{"formula": "interstitial H near the interface of amorphous SiO2 on amorphous InGaZnO4 (model 2)", "case": "0.4 Å into the amorphous SiO2 from interface 2, bonded to 1 O at charge +1, bonded to 1 Zn at charge -1", "xc": "hybrid DFT (HSE06)", "remark": "one site in one model; one charge is only metastable; its depth differs with its charge; this method missed its lab check", "ε(+1/-1) − E_VBM, a-InGaZnO4 [eV]": 3.38, "separation between the amorphous InGaZnO4 conduction-band edge and the +1/-1 trap level, EC − Et [eV]": -0.76, "ε(+1/-1) − E_VBM, a-SiO2 [eV]": 4.13, "separation between the amorphous SiO2 conduction-band edge and the +1/-1 trap level, EC − Et [eV]": 3.34}
{"formula": "HfZrO4", "sg": "P21", "case": "Si on Hf's site, an ordered alloy", "xc": "DD-RSH-CAM", "remark": "a charge may not be stable", "E(0/-) - E_VBM [eV]": 5.53, "E_CBM - E(0/-) [eV]": 1.21, "E(-/2-) - E_VBM [eV]": 5.64, "E_CBM - E(-/2-) [eV]": 1.10}
{"formula": "free pair of neutral tantalum and gold atoms", "case": "head-on approach along the lowest potential curve found, at the stated c.m. energy", "xc": "scalar-relativistic LDA", "remark": "not checked against measurements", "minimum internuclear distance at a collision energy of 1000 eV [Å]": 0.769, "minimum internuclear distance at a collision energy of 3000 eV [Å]": 0.584}
{"formula": "H adatom on Ir(111) precovered with 5.8 CH3C per nm²", "case": "cell cross-section 1.03 nm^2", "xc": "rev-vdW-DF2", "remark": "this method missed its lab check on clean surfaces", "formation energy referenced to gas-phase H2 [eV]": -0.42, "change in adsorption energy relative to the clean surface (positive = weaker binding) [eV]": 0.08}